MgO in Fm-3m, B on Mg's site next to interstitial H, charge +2, Cs symmetry, local vibrational mode: the highest of 7, mainly a stretch of O-H; r²SCAN (remark: the neighbours' giving way would lower it by roughly 1%); 1D anharmonic fundamental frequency along this mode: 3358 cm-1; anharmonic v = 0 → 2 transition wavenumber: 6512 cm-1; anharmonic fundamental frequency with H replaced by D: 2484 cm-1; anharmonicity-corrected H/D isotopic wavenumber ratio: 1.352; relative frequency shift due to anharmonicity Δν$_{anh}$/ν$_{harm}$: -5.5 %
diamond cubic Si in Fd-3m, Se on Si's site next to interstitial H, charge +1, C3v symmetry, local vibrational mode: the highest of 2, mainly a stretch of Si-H; r²SCAN; 1D anharmonic fundamental frequency along this mode: 1876 cm-1; anharmonic v = 0 → 2 transition wavenumber: 3663 cm-1; anharmonic fundamental frequency with H replaced by D: 1365 cm-1; anharmonicity-corrected H/D isotopic wavenumber ratio: 1.375; relative frequency shift due to anharmonicity Δν$_{anh}$/ν$_{harm}$: -4.6 %
HfSiO$_4$ in I4$_1$/amd, F–H complex (F$_\text{O}$–H$_\text{i}$), charge 0, C1 symmetry, local vibrational mode: the highest of 4, mainly a stretch of Si-H; r²SCAN; 1D anharmonic fundamental frequency along this mode: 2297 cm-1; anharmonic v = 0 → 2 transition wavenumber: 4535 cm-1; anharmonic fundamental frequency with H replaced by D: 1663 cm-1; anharmonicity-corrected H/D isotopic wavenumber ratio: 1.381; relative frequency shift due to anharmonicity Δν$_{anh}$/ν$_{harm}$: -2.5 %
2H-WSe$_2$ in P6$_3$/mmc, P–H complex (P$_\text{Se}$–H$_\text{i}$), 2H polytype, at the measured lattice, charge 0, C3v symmetry, local vibrational mode: the highest of 4, mainly a stretch of P-H; r²SCAN; 1D anharmonic fundamental frequency along this mode: 2350 cm-1; anharmonic v = 0 → 2 transition wavenumber: 4609 cm-1; anharmonic fundamental frequency with H replaced by D: 1707 cm-1; anharmonicity-corrected H/D isotopic wavenumber ratio: 1.377; relative frequency shift due to anharmonicity Δν$_{anh}$/ν$_{harm}$: -3.8 %
wurtzite AlN in P6$_3$mc, H at an interstitial site, charge +1, C3v symmetry, local vibrational mode: the only one, mainly a stretch of N-H; r²SCAN; 1D anharmonic fundamental frequency along this mode: 3449 cm-1; anharmonic v = 0 → 2 transition wavenumber: 6792 cm-1; anharmonic fundamental frequency with H replaced by D: 2530 cm-1; anharmonicity-corrected H/D isotopic wavenumber ratio: 1.363; relative frequency shift due to anharmonicity Δν$_{anh}$/ν$_{harm}$: -3.2 %
sinoite (Si$_2$N$_2$O), C–H complex (C$_\text{N}$–H$_\text{i}$), charge 0, C1 symmetry, local vibrational mode: the only one, mainly a stretch of C-H; r²SCAN; 1D anharmonic fundamental frequency along this mode: 2858 cm-1; anharmonic v = 0 → 2 transition wavenumber: 5598 cm-1; anharmonic fundamental frequency with H replaced by D: 2117 cm-1; anharmonicity-corrected H/D isotopic wavenumber ratio: 1.350; relative frequency shift due to anharmonicity Δν$_{anh}$/ν$_{harm}$: -4.0 %
ZB GaAs, Sn–H complex (Sn$_\text{Ga}$–H$_\text{i}$), charge 0, C3v symmetry, local vibrational mode: the highest of 2, mainly a stretch of Sn-H; r²SCAN (remark: the neighbours' giving way would lower it by roughly 2%); 1D anharmonic fundamental frequency along this mode: 1403 cm-1; anharmonic v = 0 → 2 transition wavenumber: 2757 cm-1; anharmonic fundamental frequency with H replaced by D: 1005 cm-1; anharmonicity-corrected H/D isotopic wavenumber ratio: 1.395; relative frequency shift due to anharmonicity Δν$_{anh}$/ν$_{harm}$: -3.4 %
4H-SiC, Cl–H complex (Cl$_\text{C}$–H$_\text{i}$), 4H polytype, charge +2, Cs symmetry, local vibrational mode: the highest of 3, mainly a stretch of Si-H; r²SCAN (remark: the structure may be metastable in r2SCAN); 1D anharmonic fundamental frequency along this mode: 2264 cm-1; anharmonic v = 0 → 2 transition wavenumber: 4481 cm-1; anharmonic fundamental frequency with H replaced by D: 1630 cm-1; anharmonicity-corrected H/D isotopic wavenumber ratio: 1.389; relative frequency shift due to anharmonicity Δν$_{anh}$/ν$_{harm}$: -2.1 %